Calculated properties

- vacuum-separated Hf0.5Zr0.5O2 (010) slab containing 6 cation planes and constructed from the nonpolar orthorhombic structure (space group Pbcn), hkl relative to a 4.9 Å × 5.7 Å × 5.2 Å cell, alternating Hf and Zr cation planes, each surface covered with 1 H2O per 26 Å² cell: one-shot HSE06 on r2SCAN+rVV10 orbitals and geometries (remark: not checked against measurements; it may have no barrier to the lower form; sensitive to the arrangement of H; only metastable) ionisation energy change ΔIE from the bare film (bulk band-edge reference, two-face average) -0.19 eV